DFT-PBEsol gives NaBrF2 (P6_3/mmc) an atomic volume of 18.3 Å³ per atom.